{"formula": "Si diffusion along the Σ9 (221)[1-10] STGB in fcc Cu", "xc": "PBEsol", "remark": "the same calculation in r2SCAN missed its lab check", "migration energy of the substitutional silicon–copper vacancy complex along [1-10] [eV]": 0.58, "migration energy of the substitutional silicon–copper vacancy complex along [11-4] [eV]": 0.80, "Si interstitial(cy) migration barrier along [1-10] [eV]": 0.45, "Si interstitial(cy) migration barrier along [11-4] [eV]": 0.70}